- interface between iridium(111) and calcium stannate (001) (orthorhombic perovskite type): r2SCAN+rVV10 interface distance d_int 1.90 Å
- CoMn/a-ZrO2 interface: r2SCAN with HSE06 band edges (remark: a learned potential made the glass; doubtful) Schottky barrier to the valence band 3.65 eV
- KLaO2(10-14) [R-3m]/calcium oxide (100) [Fm-3m] stack: r2SCAN+rVV10 work of separation W_sep 0.546 J m⁻², shortest interatomic distance across the interface 2.49 Å, interface dipole potential step ΔV -0.494 eV
- AgCd2GaS4(110) [Pmn2_1]/tungsten disulfide (0001) [P6_3/mmc]: r2SCAN+rVV10 with HSE06 band edges valence-band offset (AgCd2GaS4 minus WS2) -0.911 eV, conduction-band offset (AgCd2GaS4 minus WS2) -0.189 eV
- P-4m2 AlGaAs2(001) [zincblende (100)] on I-4 ZnGa2Se4(100): r2SCAN+rVV10 work of separation W_sep 0.648 J m⁻², shortest interatomic distance across the interface 2.51 Å, interface dipole potential step ΔV -0.236 eV
- TiMo3 (Immm): r2SCAN D_calc 8.93 g/cm3, formation energy ΔE_cp relative to the most competing phases 7 meV atom⁻¹, atomization energy per atom 5.53 eV per atom, DOS at E_F 0.63 per eV per atom
- potassium iodide (100) [Fm-3m]/gold(I) iodide (001) [P4_2/ncm]: r2SCAN+rVV10 with HSE06 band edges valence-band offset (KI minus AuI) -0.694 eV, conduction-band offset (KI minus AuI) 1.92 eV
- tungsten diselenide (0001) [P6_3/mmc]/thorium oxytelluride (001) [P4/nmm]: r2SCAN+rVV10 with HSE06 band edges valence-band offset (WSe2 minus ThOTe) 0.365 eV, conduction-band offset (WSe2 minus ThOTe) 1.24 eV
- interface between niobium(110) and Al-terminated lithium aluminate (101) (γ-LiAlO2 type): r2SCAN+rVV10 (remark: this method failed a lab check: a work of adhesion's change between two substrates) work of separation W_sep 2.09 J m⁻², min(W_sep, 2γ_metal) 2.09 J m⁻², angle of contact 98.9 degrees
- niobium diboride/indium phosphide (100) Schottky junction: r2SCAN with HSE06 band edges (remark: this method failed a lab check: a barrier's change between two contacts on one III–V crystal; this method failed a lab check: a barrier's change between two nitrides or other such compounds on Si or Ge) Schottky barrier to the conduction band 0.237 eV, Schottky barrier to the valence band 1.10 eV
- nickel diantimonide (101) [Pnnm]/molybdenum disilicide (001) [I4/mmm] stack: r2SCAN+rVV10 work of separation W_sep 1.89 J m⁻², shortest interatomic distance across the interface 2.34 Å, Φ(NiSb2) − Φ(MoSi2) 0.125 eV
- Cu3VS4(100) [P-43m]/copper tantalum sulfide (100) [P-43m]: r2SCAN+rVV10 with HSE06 band edges valence-band offset (Cu3VS4 minus Cu3TaS4) 0.301 eV, conduction-band offset (Cu3VS4 minus Cu3TaS4) -0.544 eV